According to PBEsol (partly with r2SCAN force constants) + T-matrix and Boltzmann transport, vanadium incorporated on the carbon sublattice in 4H-carborundum (P6<sub>3</sub>mc, No. 186) (4H polytype, quasi-cubic (k) C site, charge +3, V relaxed off the site, like an interstitial beside a vacancy, no free-carrier scattering, 1e20 defects/cm³) (remark: the same calculation in r2SCAN missed its lab check on dopants that give free carriers; the defect's scattering is probably a little low; from a small supercell, whose images affect the defect strongly) has an in-plane (⊥ c) lattice thermal conductivity at room temperature of 132 W/(m K) and a κ<sub>ph</sub>(300 K) along c of 127 W/(m K). At the PBEsol (partly with r2SCAN force constants) + T-matrix and Boltzmann transport level, Au on Ga's site in β-Ga2O3 (C2/m) (octahedral Ga site, charge +2, no free-carrier scattering, 1e20 defects/cm³, averaged over directions) (remark: the same calculation in r2SCAN missed its lab check on dopants that give free carriers) shows a κ<sub>L</sub> (300 K, defect mass perturbation only) of 14.1 W/(m K). According to r2SCAN + T-matrix and Boltzmann transport, Ir on Al's site in wurtzite AlN (P63mc) (charge +2, no free-carrier scattering, 1e20 defects/cm³, averaged over directions) (remark: this method missed its lab check on dopants that give free carriers; the defect's scattering is probably a little low) has a κ<sub>L</sub> (300 K, defect IFC perturbation only) of 197 W/(m K).